triclinic Cd1 Ge2 O5 [P-1], point defect Cu(Cd), on 1 of 4 sublattice sites; DFT-r2SCAN; substitution energy 1.92 eV
Zr6AuSn [Pm-3], Cd substituting for Sn, 1 in 4; AM05 (remark: doubtful: it includes the strain energy of another functional's geometry); substitution energy 1.21 eV
Sc5Ge2Te2 [Cmce], Si substituting for Ge, 1 in 8; DFT (LDA) (remark: doubtful: it includes the strain energy of another functional's geometry); substitution energy 0.11 eV
trigonal S6 Sn2 Zr1 [P-31m], point defect N(S), on 1 of 18 sublattice sites; rVV10; substitution energy 2.37 eV
monoclinic Cd2 Mg1 S1 Te2 [Cm], point defect I(Te) (next to 2 Cd and 2 Mg), on 1 of 12 sublattice sites; DFT-r2SCAN; substitution energy 0.89 eV
trigonal ordered MoS0.75Se0.25Te [P3m1], point defect Sb(Te) (site 1 of 4), on 1 of 12 sublattice sites; r²SCAN+rVV10; substitution energy 0.99 eV
orthorhombic molybdenum diphosphide [Cmc21], point defect Ta(Mo), on 1 of 12 sublattice sites; OFR2 (remark: doubtful: it includes the strain energy of another functional's geometry); substitution energy -0.15 eV
ilmenite CdSnO3 [R-3], F substituting for O, 1 in 24; SevenNet-l3i5 (machine-learned potential); substitution energy -0.78 eV
Cu2FeSnS4 [I-42m], Zn substituting for Cu, 1 in 8; r²SCAN+rVV10 (remark: not the ground state; doubtful: it includes the strain energy of another functional's geometry); substitution energy -0.22 eV
L12 TiCo3, point defect Mn(Ti), on 1 of 8 sublattice sites; PET-OMat-S (machine-learned potential); substitution energy 1.17 eV
pyrite iridium dioxide, point defect Pd(Ir), on 1 of 16 sublattice sites; r²SCAN+SOC; substitution energy 1.22 eV
monoclinic Co8 Rh1 Ta3 [P2/m], point defect Zr(Ta) (next to 10 Co and 2 Rh), on 1 of 6 sublattice sites; r²SCAN+SOC (remark: doubtful: it includes the strain energy of another functional's geometry); substitution energy 0.28 eV
rutile stannic oxide [P42/mnm], point defect Co(Sn), on 1 of 8 sublattice sites; DFT-PBEsol; substitution energy 3.64 eV
orthorhombic Ag2 Cd1 Ge1 S4 [Pna21], point defect Pb(Ge), on 1 of 4 sublattice sites; DFT-r2SCAN; substitution energy 1.06 eV
tetragonal Al5 Ni2 Ta1 [I4/mmm], point defect Zr(Ta), on 1 of 5 sublattice sites; DFT-PBEsol; substitution energy -1.16 eV
Hf3ZrN2 [P-3m1], O substituting for N (next to 6 Hf), 1 in 12; DFT-PBEsol; substitution energy -1.31 eV